binary-encounter-Bethe (BEB) theory on Hartree-Fock orbitals with an ωB97M-V threshold run on gaseous ZnBr2, name: zinc dibromide (remark: not checked against measurements) finished: maximum total electron ionization cross section σ_max = 10.5 Å², electron energy at the ionization cross section maximum = 65 eV
r²SCAN + Landauer transport run on the B20 CoSi(001) / 2.6 O atoms per nm² / B20 CoSi(001) junction, listed from the bottom up, close-packed rows parallel (remark: this method missed its lab check on sharp joins of pure metals; an idealized interface; may not be converged; sensitive to the cell, as the crystal has few channels) finished: specific resistance = 32.3 fΩ m², ⟨R⟩, average electron reflection probability = 68.0 %, area-normalised Landauer conductance, G/A = 0.02106 ×10¹⁵ S/m²
r²SCAN+rVV10 run on a-Si3N4 surface bearing 4.3 NH2 groups and 4.3 NH groups per nm², (cyclopentadienyl)tris(dimethylamido)hafnium adsorbed on a full inhibitor layer of 1,2,4-triazole (bound by triazole + NH2* → C2H2N3* + NH3; 3.4 per nm²), 1.16 nm² surface unit cell (remark: not checked against measurements; one patch of a glass that a learned potential made; the slab has a lower form) finished: adsorption energy for molecular (undissociated) adsorption, negative if favourable = -0.86 eV
transition-state theory on r²SCAN+rVV10 run on a-HfO2 slab with 6.7 surface OH per nm², methoxo(methyl)bis(methylcyclopentadienyl)hafnium adsorbed on a full inhibitor layer of trimethoxy(propyl)silane (bound by Si(nPr)(OMe)3 + H* → SiC5H13O2* + CH4O; 2.5 per nm²), less one molecule per cell,, 1.19 nm² surface unit cell (remark: not checked against measurements; one patch of a glass that a learned potential made; with estimated vibrations) finished: Ea(molecular desorption, 250 °C) in the Arrhenius rate law = 0.99 eV, log10(ν_des / s⁻¹) for desorption of the intact molecule at 250 °C = 18.8, log10(k_des/s⁻¹) for molecular desorption at 150 °C = 6.9, log10(k_des/s⁻¹) for molecular desorption at 250 °C = 9.2, log10(k_des/s⁻¹) for molecular desorption at 350 °C = 10.7
r²SCAN+rVV10 run on half-monolayer (2×1) phase of O in triply coordinated sites on Mo(110), O atom (bonded to C, and to 2 Mo of the surface) of intact adsorbed CF3COOH, θ = 0.89 nm⁻² (remark: at best metastable, as a reacted form is lower) finished: oxygen–carbon bond length = 1.25 Å, minimum O–Mo bond distance to the substrate = 2.26 Å, longest O–Mo(surf) bond length = 2.28 Å, height above the topmost non-hydrogen atom of the adsorbate-free surface = 0.7 Å
PBE0-D3(BJ)/SMD//B3LYP-D4 run on H3O⁺-assisted Si–O bond cleavage by H3PO4 in the low-k organosilicate cluster model Si(CH3)(OH)2-OSiH3 in aqueous solution, explicit solvation by 3 extra waters, 1 molar etchant in preassociated form, associative channel (remark: this method missed its lab check) finished: ΔG‡(25 °C, largest rise from reactants or any earlier minimum) = 70.4 kJ mol⁻¹, log₁₀(k_TST/s⁻¹) per bond (25 °C, [preassociated etchant] = 1 M) = 0.5
r²SCAN+rVV10 run on bare copper(111), reaction HfCl4 → HfCl3* + Cl* at a full inhibitor layer of butanethiol (bound by BuSH → C4H9S* + ½ H2; 6.1 per nm²), 1.48 nm² surface unit cell (remark: an inhibitor lifts off the surface, over an unknown barrier; includes a rearrangement of the surface; the inhibitors move aside, over an unknown barrier) finished: net Bader charge of the reacting Cu atom at the TS = 0.03 e, net Bader charge of the reacting Hf atom at the TS = 2.30 e, net Bader charge of the reacting Cl atom at the TS = -0.61 e
HSE run on monoclinic Ga2O3, interstitial C atom (C_i), total magnetic moment 0 μB for q = +2 and 1 μB for q = +1 (remark: one charge is never the lowest (negative U); from an extrapolated curve; such barriers missed their lab check, and real ones can be far lower) finished: classical e⁻ capture barrier (CCD curve crossing, q_initial = +2) = 0.18 eV, Marcus activation energy for electron capture by the defect in charge state +2 = 0.18 eV
RPBE//rev-vdW-DF2 run on reaction Ir(CH2CHCH2)3(g) + 3/2 H2(g) → Ir(s) + 3 CH3CHCH2(g) (remark: this method missed its lab check, putting depositions too far uphill) finished: reaction energy (electronic) = -2.64 eV, Gibbs reaction energy at 200 °C, all gases at 1 bar each = -3.33 eV, Gibbs reaction energy at 300 °C, all gases at 1 bar each = -3.52 eV, Gibbs reaction energy at 400 °C, all gases at 1 bar each = -3.69 eV
RPBE//rev-vdW-DF2 run on the reaction TiBr4(g) + 9/2 SiH2Cl2(g) → TiSi(s) + 3 SiHCl3(g) + 1/2 SiBr2(g) + 3/2 H2(g) + 3 HBr(g) (remark: this method missed its lab check, putting depositions too far uphill) finished: reaction energy (electronic) = 3.19 eV, Gibbs reaction energy at 200 °C, all gases at 1 bar each = 1.77 eV, Gibbs reaction energy at 300 °C, all gases at 1 bar each = 1.51 eV, Gibbs reaction energy at 400 °C, all gases at 1 bar each = 1.25 eV
HSE06 on r²SCAN+rVV10 geometries run on 180° ferroelectric domain wall parallel to (100) in the polar orthorhombic (Pca2_1) phase of ZrO2, with the tetragonal pattern reversed and the polar layers in register, at +2% biaxial strain across the polar axis (remark: not checked against measurements) finished: calculated band gap Eg (of a single domain, on the supercell's k-mesh) = 5.53 eV, calculated band gap Eg (with the walls, on the supercell's k-mesh) = 5.15 eV, valence band maximum relative to that of a single domain = 0.25 eV, ΔE_CBM (vs. single domain) = -0.13 eV
HSE06-D3(BJ)//r²SCAN+rVV10 run on amorphous SiO2 with a methylated surface, used as a model of SiOCH, having 2.8 Si-CH3 and 1.4 OH per square nanometer, reaction O-H* + HfCpCl3 → O-Hf(C5H5)Cl2* + HCl (HfCpCl3 = trichloro(cyclopentadienyl)hafnium), 1.45 nm² surface unit cell (remark: r2SCAN+rVV10 missed its lab check on barriers; one patch of a glass that a learned potential made; the slab may have a lower form) finished: activation energy Ea referenced to the adsorbed state = 0.49 eV, transition-state energy referenced to the reactants at infinite separation = -0.41 eV
binary-encounter-Bethe (BEB) theory on Hartree-Fock orbitals with an ωB97M-V threshold run on gaseous PtS2, name: platinum disulfide (remark: not checked against measurements; its ionization threshold is unsure; Hartree-Fock's electronic state may differ from DFT's; spin-contaminated) finished: electron-impact total ionization cross section (TICS) at 10 eV = 0.0466 Å², electron-impact total ionization cross section (TICS) at 12 eV = 0.606 Å², electron-impact total ionization cross section (TICS) at 15 eV = 2.25 Å², electron-impact total ionization cross section (TICS) at 20 eV = 5.12 Å², electron-impact total ionization cross section (TICS) at 30 eV = 8.77 Å², electron-impact total ionization cross section (TICS) at 50 eV = 11.6 Å²
LAK + Boltzmann transport with a constant mean free path run on LuTl3 intermetallic [Pm-3m, cubic], geometry optimized at the r²SCAN level (remark: the same calculation in r2SCAN missed its lab check) finished: ordinary low-field Hall coefficient RH at 295 K (negative for electrons) = -0.107 ×10⁻¹⁰ m³/C
TASK run on amorphous InGaZnO4 (cooled at 270 K/ps) (remark: a learned potential made the glass; not checked against measurements) finished: electron effective mass (mean) = 0.300 m_e
TASK run on Ge-centred dangling bond with Si₂Ge back-bonds near the SiO2/Si0.75Ge0.25(001) interface with Si0.75Ge0.25 at its own relaxed lattice constant, in the Si0.75Ge0.25, 0.9 Å away from interface 1 (remark: one site in one model; one charge is only metastable; the same calculation in HSE06 failed its lab check on Si and SiC) finished: thermodynamic charge transition level ε(+1/0) referenced to the Si0.75Ge0.25 valence band maximum = -0.62 eV
r²SCAN run on interstitial F in amorphous In-Zn oxide (In:Zn = 1:2), charge -1, as a fluoride ion, with F bonded to Zn at 2.00 Å, Zn at 2.35 Å, Zn at 2.36 Å (remark: a learned potential made the glass) finished: highest harmonic LVM wavenumber of the defect in a rigid host = 376 cm⁻¹, atoms-in-molecules (AIM) charge on that fluorine atom = -0.82 e
optB88-vdW//rev-vdW-DF2 run on CN-covered Al/Sc-terminated Al3Sc(111), 1.16 nm² surface supercell (remark: not checked against measurements; lies above a mixture of thinner and denser layers in rev-vdW-DF2) finished: average formation energy per adsorbate at a coverage of 3.4 nm⁻², relative to gas-phase CH4, NH3 and H2 = 1.92 eV
r²SCAN run on Ru substituting for Al at the asymmetric 35.4° grain boundary (1 -4 1)/(-11 -4 5) (Σ27) in CsCl-type RuAl, lowest arrangement found, 7.06 antisite atoms per nm² (remark: not checked against measurements) finished: per-antisite average segregation energy relative to a bulk RuAl substitutional site (negative values favour segregation) = -0.47 eV
LC-ωPBE-D3(BJ)/SMD//B3LYP-D4 run on Ge-Si bond breaking by H2O in the water-solvated GeF3-SiH3 cluster model of SiGe, pure water, 3 explicit water molecules added, associative alternative to the lowest pathway identified (remark: this method missed its lab check; ωB97M-V's barriers for Ge and SiGe are far above those from measured etch rates) finished: ΔG‡(25 °C, largest rise from reactants or any earlier minimum) = 193.3 kJ mol⁻¹
r²SCAN on HSE06 geometries run on c-Si, In at a substitutional site complexed with a Si interstitial (In_Si–Si_i), charge 0, spin 1/2, about Cs symmetry, nucleus: Si with 4 Si at 2.36 to 2.37 Å, 4.35 Å from the atom with the most spin, mean of 2 alike (remark: probably depends on the cell's size) finished: integrated spin magnetization in the atom's Voronoi volume = 0.017 electrons
HSE06 on r²SCAN geometries run on a-GaZnO (Ga:Zn = 2:1), O atom (bonded to 2 Ga and 1 Zn; 2.96 Å from the defect) at an O vacancy (charge +2; the missing O was bonded to 2 Ga and 1 Zn; nearest metals Zn at 2.6 Å, Ga at 2.9 Å, Ga at 3.0 Å, Ga at 3.1 Å and Ga at 3.2 Å) (remark: such values missed their lab check; a learned potential made the glass) finished: ¹⁷O C_Q = 5.74 MHz
r²SCAN+rVV10 run on Sb/InSe monolayer with one upper-face Se monovacancy (one Sb atom, no substrate) (remark: not checked against measurements; may not be converged) finished: crossing barrier from the upper face to the lower face, with the landed adatom as initial state = 3.24 eV, penetration barrier from below, relative to the landing site = 0.67 eV
ωB97X-D3(BJ) run on gaseous Mo(CO)(PF3)⁺, sextet, cation of: carbonyl(trifluorophosphine)molybdenum (remark: a ground state's spin is unsure) finished: zero point energy (ZPE) = 0.480 eV, smallest harmonic wavenumber = 27 cm⁻¹, highest ν_harm = 2305 cm⁻¹